[DFT-r2SCAN] Hf2RhAuSn2 [P-4m2]: mass density = 11.54 g/cm3, E_coh per atom = 5.42 eV per atom
[r²SCAN+U] CoI6 [I41/a]: mass density = 1.73 g/cm3
[DFT-r2SCAN] EuTaO4 [I41/a, No. 88]: mass density = 8.56 g/cm3, E_coh per atom = 6.82 eV per atom
[r²SCAN+rVV10] Cs2CuInCl6 [I4/mmm, No. 139]: mass density = 4.14 g/cm3, formation energy with respect to competing phases = 16 meV per atom, E_coh per atom = 3.34 eV per atom
[DFT-r2SCAN] Fr4TlIBr4 [R3m, No. 160]: mass density = 6.03 g/cm3, formation energy with respect to competing phases = 26 meV per atom
[r²SCAN+rVV10] TlVI3 [P63/mmc]: mass density = 6.04 g/cm3, formation energy with respect to competing phases = 54 meV per atom, E_coh per atom = 3.08 eV per atom
[DFT-PBE] Mg2Hf5O12 [P-1, No. 2]: mass density = 8.36 g/cm3, formation energy with respect to competing phases = 31 meV per atom, E_coh per atom = 7.08 eV per atom
[DFT-PBE] Ho3Pd3GaGe2 [P-62m, No. 189]: mass density = 9.84 g/cm3, formation energy with respect to competing phases = 6 meV per atom, N(EF) = 0.53 per eV per atom
[DFT-r2SCAN] LiMnNiSn [F-43m, No. 216]: mass density = 7.00 g/cm3, E_coh per atom = 3.50 eV per atom, N(EF) = 0.251 per eV per atom
[r²SCAN+rVV10] BaSrHf2O6 [P42/mcm, No. 132]: mass density = 8.01 g/cm3, formation energy with respect to competing phases = 16 meV per atom, E_coh per atom = 7.17 eV per atom
[DFT-r2SCAN] FeNiP4 [P21, No. 4]: mass density = 5.00 g/cm3, formation energy with respect to competing phases = 23 meV per atom, E_coh per atom = 4.22 eV per atom
[r²SCAN+rVV10] VO2Br [Cm, No. 8]: mass density = 3.77 g/cm3, formation energy with respect to competing phases = 168 meV per atom, E_coh per atom = 4.88 eV per atom
[DFT-r2SCAN] raspite-type PbWO4: mass density = 8.31 g/cm3, formation energy with respect to competing phases = -62 meV per atom, E_coh per atom = 5.77 eV per atom; vs observed: density 8.46 g/cm³ (raspite, monoclinic, 298 K)
[DFT-r2SCAN] LaScSi [I4/mmm, No. 139]: mass density = 4.56 g/cm3, formation energy with respect to competing phases = -27 meV per atom, E_coh per atom = 4.91 eV per atom, N(EF) = 0.55 per eV per atom
[DFT-r2SCAN] CaU2N4 [R-3m]: mass density = 9.61 g/cm3, E_coh per atom = 6.17 eV per atom, N(EF) = 0.338 per eV per atom
[DFT-r2SCAN] Mn2FeNbO6 [R3]: mass density = 5.33 g/cm3, E_coh per atom = 5.69 eV per atom